| Crystal | Space group | Case | Theory | Charge-state +2 formation energy (EF at the VB maximum) [eV] | Charge-state +1 formation energy (EF at the VB maximum) [eV] | Charge-state 0 formation energy (EF at the VB maximum) [eV] | Charge-state -1 formation energy (EF at the VB maximum) [eV] |
|---|---|---|---|---|---|---|---|
| cubic As3 In4 P1 | P-43m | arsenic on the indium site, growth conditions most conducive to defect formation | r2SCAN+rVV10 with HSE06 band edges | 0.66 | 0.94 | 1.58 | 3.21 |